{"compound": "symmetric Σ9 [1-10] tilt grain boundary with (114) boundary plane in fcc Ag", "method": "r2SCAN meta-GGA", "remark": "not checked against measurements; a lower structure may exist; may depend on the cell's size", "separation energy per unit area with respect to the crystal's relaxed free surfaces [J/m2]": 1.80}
{"compound": "clean RuAl(110)", "system": "Si atom (in SiH; bonded to H, and to 2 Ru of the surface) of reacted SiH2I2 (split into SiH (on Ru), H (on Ru), I (on Ru) and I (on Al and Ru)), surface concentration Γ = 1.00 nm⁻²", "method": "PBEsol ΔSCF on r2SCAN+rVV10 geometries", "remark": "not checked against measurements; other products may be lower", "binding-energy shift ΔEB of the Si 2p3/2 level from that of Si bound to 2 H and 2 I in gaseous SiH2I2 after addition of the adsorbate-free surface's work function φ [eV]": -3.72}
{"compound": "bare monoclinic HfO2(-111)", "system": "ligand transfer O* + NbCl5 → O-NbCl4* + Cl*, which hands Cl to a top Hf atom (originally bonded to 6 O), 1.31 nm² cell", "method": "ωB97M-V//r2SCAN+rVV10", "remark": "not checked against measurements; a higher saddle may lie on the way", "energy barrier from the adsorbed state [eV]": 0.40, "transition state energy with respect to the separated reactants [eV]": -3.27, "reverse activation energy [eV]": 0.70}
{"compound": "bcc W(110) / D513 Ni2Al3(11-20) junction", "system": "bottom-up sequence, lattice matching 9:2 (surface cells), largest strain 1.6%, in-plane rotation of close-packed rows 12° per successive crystal", "method": "r2SCAN + Landauer transport", "remark": "this method missed its lab check on sharp joins of pure metals; an idealized interface", "ASR (area-specific resistance) [fΩ m²]": 3.12, "mean electron reflection probability for incidence from the lower W [%]": 72.1, "R̄ (incident from the upper Ni2Al3) [%]": 62.4, "Landauer–Büttiker conductance per unit area [×10¹⁵ S/m²]": 0.2159}
{"compound": "W((CH3)3CN)(N(CH3)2)2 adsorbed on Si-terminated tetragonal WSi2(112)", "method": "rev-vdW-DF2", "shortest adsorbate-to-substrate W–Si bond distance [Å]": 2.50, "d_min(W_ads-W_surf) [Å]": 3.29, "shortest adsorbate-to-substrate N–Si bond distance [Å]": 1.83, "C-C bond length of the adsorbed species [Å]": 1.54, "longest W–N bond in the adsorbed species [Å]": 2.36, "longest C–N bond in the adsorbed species [Å]": 1.48}
{"compound": "rubidium–iridium neutral-atom pair in isolation", "system": "lowest-energy state found, with respect to the isolated atoms", "method": "scalar-relativistic ωB97M-V", "remark": "not checked against measurements", "pair interaction energy at an interatomic distance of 0.35 Å [eV]": 9674.2, "pair interaction energy at an interatomic distance of 0.4 Å [eV]": 6659.0, "pair interaction energy at an interatomic distance of 0.45 Å [eV]": 4689.8, "pair interaction energy at an interatomic distance of 0.5 Å [eV]": 3328.3, "pair interaction energy at an interatomic distance of 0.6 Å [eV]": 1761.0, "pair interaction energy at an interatomic distance of 0.7 Å [eV]": 1011.0}
{"compound": "Cr3Si-type Mo3Si", "method": "r2SCAN meta-GGA", "remark": "not checked against measurements", "open-sheet share of the Fermi surface area [%]": 78, "Sh,closed/SFS (area ratio, closed hole pockets to total Fermi surface) [%]": 19, "fraction of the total Fermi surface area in closed electron pockets [%]": 3}
{"compound": "LiTaO3", "space_group": "R3c", "system": "LiNbO3-type structure, in uniaxial strain normal to (0001), lateral lattice held", "method": "r2SCAN meta-GGA", "remark": "past the first instability in r2SCAN", "ρv² of the slowest elastic wave at 12% elongation [GPa]": -9.0, "ρv² of the slowest elastic wave at 16.8% elongation [GPa]": -43.7}